Computed values

Within r2SCAN with HSE06 band edges, interstitial N in monoclinic ZrO2 (P21/c) (remark: a lower state may be missing; the host's gap may be too narrow) is found to have a (2+/3+) charge transition level above the VBM of 1.05 eV, a (2+/3+) charge transition level below the CBM of 4.15 eV, a (1+/2+) charge transition level above the VBM of 1.96 eV and a (1+/2+) charge transition level below the CBM of 3.25 eV. Within HSE06 hybrid DFT, an O-on-As substitution (O_As) in zinc-blende gallium arsenide (F-43m, #216) (charge 0, spin 1/2, about C3v symmetry, nucleus: Ga with 3 As at 2.46 Å, with the most spin) (remark: this charge is never the stable one; the isotropic part lacks core polarization) is found to have an isotropic hyperfine parameter a(⁶⁹Ga) of 1721 MHz and a ⁶⁹Ga anisotropic hyperfine parameter b (A∥ = a + 2b) of 75.3 MHz.